First-principles data

According to r²SCAN+rVV10, BiCa4AsN (space group I4mm, No. 107) has an intraband plasma frequency of 2.45 eV, a v_F,rms of 3.76 ×10⁵ m/s, a bulk resistivity × electron mean free path of 32.3 ×10⁻¹⁶ Ω m², a minimum plasma energy ħω_p of 2.00 eV, a highest plasma frequency ω_p in any direction of 2.65 eV and a figure of merit ρλ along the optimal transport axis of 27.7 ×10⁻¹⁶ Ω m². At the DFT-r2SCAN level, Ni3Sc2Ge (space group R-3m, No. 166) shows an intraband plasma frequency of 4.39 eV, a v_F,rms of 4.53 ×10⁵ m/s, a bulk resistivity × electron mean free path of 12.1 ×10⁻¹⁶ Ω m², a minimum plasma energy ħω_p of 3.60 eV, a highest plasma frequency ω_p in any direction of 5.65 eV and a figure of merit ρλ along the optimal transport axis of 8.04 ×10⁻¹⁶ Ω m². At the DFT-r2SCAN level, ZrNiRhZn (space group F-43m) shows an intraband plasma frequency of 5.07 eV, a v_F,rms of 4.62 ×10⁵ m/s and a bulk resistivity × electron mean free path of 9.34 ×10⁻¹⁶ Ω m². According to DFT-r2SCAN, RhPdSe3 (space group R-3, No. 148) has an intraband plasma frequency of 2.70 eV, a v_F,rms of 2.95 ×10⁵ m/s, a bulk resistivity × electron mean free path of 21.6 ×10⁻¹⁶ Ω m², a minimum plasma energy ħω_p of 2.67 eV, a highest plasma frequency ω_p in any direction of 2.76 eV and a figure of merit ρλ along the optimal transport axis of 21.3 ×10⁻¹⁶ Ω m².